A Zn atom (bonded to 4 O at 1.95 to 2.07 Å) in InGaZnO₄ in a low-density amorphous state at 4.75 g/cm³ (defect-free, quenched sample 3) was studied in r2SCAN (remark: such values missed their lab check; a learned potential made the glass), where its electric quadrupole interaction constant C_Q(⁶⁷Zn) equals 18.7 MHz and its η_Q equals 0.87.